At the PBEsol level, the band of the bend of OH bonded to Si (mixed with the Si-O stretch of OH bonded to Si; motion of the slab's own bonds; one mode per cell) at the reacting site after the step O-H* + SiH2I2 → O-SiH2I* + HI on a-SiO2 surface at a coverage of 4.1 OH/nm² (1.5 nm² surface cell) (remark: not checked against measurements; one small patch, and a learned potential made the glass; the product may have lower forms; rough, from few k-points) shows an IR intensity per cell summed over both in-plane directions of 47 km/mol.